Calculated properties

At the PBEsol level, Pd$_7$Fe$_2$ (#69) (magnetic moments reversed on every other (100) plane) shows a net moment of 0.00 μB/atom.
At the r2SCAN level, CuMg$_4$O$_5$ (#71) shows a net moment of 0.10 μB/atom.